r2SCAN meta-GGA run on Mo3Ba on an a-Al2O3 substrate (remark: a learned potential made the glass; this method failed a lab check: effective work function on HfO₂) finished: effective work function = 3.40 eV
r2SCAN meta-GGA run on VZr on amorphous Al2O3 (remark: a learned potential made the glass; this method failed a lab check: effective work function on HfO₂) finished: effective work function = 3.72 eV
r2SCAN meta-GGA run on Mo3La on an a-HfO2 substrate (remark: a learned potential made the glass; this method failed a lab check: effective work function on HfO₂) finished: effective work function = 3.35 eV
r2SCAN meta-GGA run on NbSr on amorphous ZrO2 (remark: a learned potential made the glass; this method failed a lab check: effective work function on HfO₂) finished: effective work function = 3.51 eV
r2SCAN meta-GGA run on Ba3Mo on an a-Al2O3 substrate (remark: a learned potential made the glass; this method failed a lab check: effective work function on HfO₂) finished: effective work function = 3.27 eV
r2SCAN meta-GGA run on Lu3Ta on an a-HfO2 substrate (remark: a learned potential made the glass; this method failed a lab check: effective work function on HfO₂) finished: effective work function = 3.38 eV
r2SCAN meta-GGA run on Pt3Ca on an a-Al2O3 substrate (remark: a learned potential made the glass; this method failed a lab check: effective work function on HfO₂) finished: effective work function = 4.05 eV
r2SCAN meta-GGA run on PbZr on an a-Al2O3 substrate (remark: a learned potential made the glass; this method failed a lab check: effective work function on HfO₂) finished: effective work function = 4.09 eV